DFT results

Crystal & Symmetry & Case & Method & Remark & Result \\
\hline
AlN & #186 & Al recoil, wurtzite structure, bonded to 4 N, 192-atom cell at 0 K, kicked about 3° off [000-1], 69° from pointing at a bonded neighbour, on a line that passes 0.2 Å from the N atom 3.1 Å ahead, one trajectory after a recoil of 106 eV & r2SCAN molecular dynamics & - & potential energy over the perfect crystal's (at 3.27 fs) 3.75 eV; potential energy over the perfect crystal's (at 4.93 fs) 8.21 eV; potential energy over the perfect crystal's (at 7.05 fs) 27.15 eV; potential energy over the perfect crystal's (at 10.8 fs) 36.99 eV; potential energy over the perfect crystal's (at 16.19 fs) 25.74 eV; potential energy over the perfect crystal's (at 23.91 fs) 53.47 eV \\
GaP & F-43m & recoiling P atom, bonded to 4 Ga, 144-atom cell at 0 K, kicked about 3° off [100], 52° from pointing at a bonded neighbour, on a line that passes 1.8 Å from the Ga atom 4.2 Å ahead, one trajectory after a recoil of 13.1 eV & r²SCAN & not checked against measurements & potential energy over the perfect crystal's (at the trajectory's highest frame) 11.00 eV \\
Si$_{2}$N$_{2}$O & - & Si recoil, sinoite structure, axes c < b < a, bonded to 3 N and 1 O, 200-atom cell at 0 K, kicked about 3° off [010], 31° from pointing at a bonded neighbour, on a line that passes 0.9 Å from the N atom 1.5 Å ahead, one trajectory after a recoil of 51.4 eV & r2SCAN molecular dynamics & - & potential energy over the perfect crystal's (at 415.72 fs) 21.57 eV; potential energy over the perfect crystal's (at 622.09 fs) 18.33 eV \\
GaN & P63mc & recoiling Ga atom, wurtzite structure, bonded to 4 N, 192-atom cell at 0 K, kicked about 3° off [11-20], 33° from pointing at a bonded neighbour, on a line that passes 0.2 Å from the Ga atom 3.2 Å ahead, one trajectory after a recoil of 74 eV & RPBE on r2SCAN geometries & not checked against measurements; the pseudopotentials are a few % off in the closest collision & potential energy over the perfect crystal's (at the trajectory's highest frame) 47.94 eV \\